Calculated properties

compound & symmetry & case & functional & result \\
\hline
Sr3Nb2O7 & I4/mmm & (101) surface & r2SCAN+rVV10 & surface energy 1.28 J/m² \\
Y7Ta9O33 & Cm & - & HSE06 hybrid DFT & formation energy -3.29 eV per atom \\
Os4ZnGa6Si & P2 & - & r2SCAN meta-GGA & bulk modulus 207 GPa \\
MnV2S3 & P63/mcm & neutral Mn vacancy & r2SCAN meta-GGA & change of the net moment by a vacancy 3.22 μB \\